Computed values

r2SCAN+rVV10 predicts that H2 adsorbed on amorphous SiO2 with 4.1 OH per nm², carrying the product of O-H* + Mo(PhEt)2 → O-Mo(PhEt)(PhEt·H)* (lateral cell area: 1.45 nm²) (remark: one patch of a glass that a learned potential made; the precursor's own reaction is doubtful; the slab has a lower form) has a shortest distance from the molecule's H to the surface's H of 2.16 Å and a net Bader charge of the adsorbed molecule of 0.01 e.

r2SCAN+rVV10 predicts that (benzene)(1,3-cyclohexadiene)ruthenium adsorbed on Si(100)-(2×1) with H-Si-Si-H surface dimers (one H per dimer atom) (lateral cell area: 1.18 nm²) has a shortest distance from the molecule's H to the surface's H of 2.21 Å.